| crystal | space group | system | theory | remark | result |
|---|---|---|---|---|---|
| Hf2TaC2N | No. 156 | neutral hafnium vacancy (V_Hf) (next to 3 C and 3 N), 54-atom cell | GGA-PBEsol | - | average DOS within approximately ±0.4 eV of the Fermi level 0.230 states/eV per atom |
| NbPt6In | P4/mmm | neutral C interstitial, 32-atom cell | HSE | - | average DOS within approximately ±0.4 eV of the Fermi level 0.472 states/eV per atom |
| Na2AgPO4 | I-42m | (100) surface, 12.1 Å film | GGA-PBEsol | - | ionisation energy 4.5 eV |
| TlSbTeO6 | No. 149 | - | r2SCAN+SOC | - | electron effective mass m* 0.39 m_e |
| Rh3Cu7 | No. 12 | (110) surface plane, 10.5 Å film | GGA-PBEsol | - | average DOS within approximately ±0.2 eV of the Fermi level 1.047 states/eV per atom |
| Y3RuGa3Ge2 | No. 189 | (10-10) surface plane, 17.9 Å film | LDA | doubtful: it includes the strain energy of another functional's geometry | E_surf 1.4 J/m^2 |
| dilithium oxide (Li2O) | No. 136 | (001) surface plane, 12.2 Å film | rigid-ion Morse (force field) | - | E_surf 1.0 J/m^2 |
| Ti3Al | P63/mmc | Cu substituting for Al, 1 in 12 | r2SCAN+rVV10 | doubtful: the moment doesn't fit the electron count, so bands are partly filled on this k-mesh | calculated HOMO-LUMO energy gap ΔEHL 0.000 eV |
| MoSSe | Pnnm | sheet, 1 layer | rVV10 | - | cleaving energy 0.5 J/m^2 |
| O'3-NaNiO2 | C2/m | (100) surface, 5.0 Å film | r²SCAN | - | highest spin moment of any atom 0.632 μ_B |
| Heusler ZrCo2Al | - | hafnium on the zirconium site (Hf_Zr), 1 in 8 | PBEsol+DMFT | - | long-time d-shell moment in the paramagnet (maximum over sites) 0.386 μ_B; maximum instantaneous local moment of a d shell 1.431 μ_B |
| ilmenite-type zinc metasilicate | - | (11-20) surface plane, 9.5 Å film | HSE | - | ionisation energy 8.2 eV |
| Sc10Ge3Te3 | No. 157 | arsenic on the germanium site (As_Ge), 1 in 9 | r2SCAN+SOC | doubtful: it includes the strain energy of another functional's geometry | substitution energy E_sub -0.7 eV |
| Ba2Au5SbAs2 | P-4m2 | - | GGA-PBEsol | doubtful | average DOS within approximately ±0.4 eV of the Fermi level 0.328 states/eV per atom |
| MnHfF6 | No. 148 | (10-10) surface plane, 8.3 Å film | HISS | - | ionisation energy 8.5 eV |
| Ba2Cu4GeSb3 | P-4m2 | neutral Sb-on-Cu antisite (site 1 of 3), 30-atom cell, from the pure elements | r²SCAN | - | formation enthalpy 1.5 eV |
| Sc2Pd2Ga | Immm | (100) surface, 8.5 Å film | HISS | - | calculated band gap 0.0 eV |
| Ca5Pb3 | No. 193 | indium on the lead site (In_Pb), 1 in 12 | LDA | doubtful | substitution energy E_sub 0.5 eV |
| tetragonal scheelite bismuth orthovanadate | - | (101) surface plane, 14.0 Å film | GGA-PBEsol | - | ionisation energy 6.0 eV |
| BaMnRuP2 | I-4m2 | - | r²SCAN | - | net spin moment 0.4 μB/atom |
| HfNb2TiO8 | Pmm2 | neutral Ti-on-Nb antisite (site 1 of 2), 24-atom cell | GGA-PBEsol | - | average DOS within approximately ±0.4 eV of the Fermi level 0.232 states/eV per atom |
| Fe3Ni | R-3m | (0001) surface, 5.7 Å film | GGA-PBEsol | - | work function Φ 4.2 eV |
| Cs2TcBr4I2 | No. 139 | - | MS-PBEl | - | average DOS within approximately ±0.2 eV of the Fermi level 1.497 states/eV per atom |
| Ti2PdN | No. 166 | (11-20) surface plane, 4.4 Å film | r²SCAN | - | average DOS within approximately ±0.2 eV of the Fermi level 0.741 states/eV per atom |
| palladium monosulfide (PdS) | No. 131 | (101) surface plane, 12.1 Å film | LDA | doubtful: it includes the strain energy of another functional's geometry | E_surf 0.8 J/m^2 |
| RhIn2 | - | (10-10) film, about 13 Å thick, with Ga for the outermost In | HSE12s | - | work function Φ 4.4 eV |
| In4Ga2PAs5 | C2 | Sn substituting for In (next to 3 As and 1 P), 1 in 12 | SevenNet-0 (machine-learned potential) | - | substitution energy E_sub 0.4 eV |
| Sb2Ga2STeSe4 | Cm | - | r2SCAN+D3(BJ) | - | average distance between Se and its 2 nearest neighbours 2.639 Å; average distance between Te and its 2 nearest neighbours 2.681 Å |
| HfZrCoSi2 | I-4m2 | (100) surface, 7.6 Å film | GGA-PBEsol | - | work function Φ 4.2 eV |
| KCdSbCl6 | P312 | neutral K interstitial, 27-atom cell | SOGGA11 | - | total spin magnetic moment of the cell 1 μ_B; highest spin moment of any atom 0.297 μ_B |
| In2SnS | No. 122 | arsenic on the tin site (As_Sn), 1 in 8 | WC | doubtful: it includes the strain energy of another functional's geometry | substitution energy E_sub -0.2 eV |
| Mg3Ir2CuIn3 | No. 189 | (10-10) surface plane, 6.6 Å film | HSE | doubtful: it includes the strain energy of another functional's geometry | E_surf 1.3 J/m^2 |